With PBEsol+DMFT, we obtain for ZrNi7 in P-6m2 (on the lattice of TaNi7) a largest persistent d-electron local moment in the paramagnet of 0.252 Bohr magnetons, a max. instantaneous d moment of 1.046 Bohr magnetons and a quasiparticle mass renormalization of 1.754.
Calculations on H₂V₂O₅ in C2/m ((001) in-plane biaxial strain of +1.2%) with PBEsol+DMFT yield a largest persistent d-electron local moment in the paramagnet of 0.780 Bohr magnetons, a max. instantaneous d moment of 1.585 Bohr magnetons and a quasiparticle mass renormalization of 2.532.
With PBEsol+DMFT, we obtain for FePd₅Sb in P4/mmm a largest persistent d-electron local moment in the paramagnet of 3.058 Bohr magnetons and a max. instantaneous d moment of 3.150 Bohr magnetons.
With PBEsol+DMFT, we obtain for TiW₂Se₄Te₂ in P3m1 a largest persistent d-electron local moment in the paramagnet of 0.226 Bohr magnetons, a max. instantaneous d moment of 1.631 Bohr magnetons and a quasiparticle mass renormalization of 1.127.